1. Ta38Ti37Ni25 glass (at.%): r²SCAN (remark: a learned potential made the glass) Kubo–Greenwood electrical resistivity at 300 K 165 μΩ·cm
2. amorphous Ni60Hf31Ta9: r²SCAN (remark: a learned potential made the glass; some cells are partly ordered) Kubo–Greenwood electrical resistivity at 300 K 176 μΩ·cm
3. Cu67W33 glass (at.%): r²SCAN (remark: a learned potential made the glass; the alloy has partly unmixed; some cells are partly ordered) Kubo–Greenwood electrical resistivity at 300 K 134 μΩ·cm
4. Zr50Ti19Si31 glass (at.%): r²SCAN (remark: a learned potential made the glass) Kubo–Greenwood electrical resistivity at 300 K 207 μΩ·cm
5. amorphous Ni54Zr19N27 (at.%): r²SCAN (remark: a learned potential made the glass; the alloy has partly unmixed) Kubo–Greenwood electrical resistivity at 300 K 261 μΩ·cm
6. Zr68Cu14P18 glass (at.%): r²SCAN (remark: a learned potential made the glass) Kubo–Greenwood electrical resistivity at 300 K 179 μΩ·cm
7. Ni67Zr33 glass (at.%): r²SCAN (remark: a learned potential made the glass; some cells are partly ordered) Kubo–Greenwood electrical resistivity at 300 K 162 μΩ·cm
8. Ni50B30W20 glass: r²SCAN (remark: a learned potential made the glass) Kubo–Greenwood electrical resistivity at 300 K 167 μΩ·cm
9. Ni57Ta43 glass (at.%): r²SCAN (remark: a learned potential made the glass) Kubo–Greenwood electrical resistivity at 300 K 165 μΩ·cm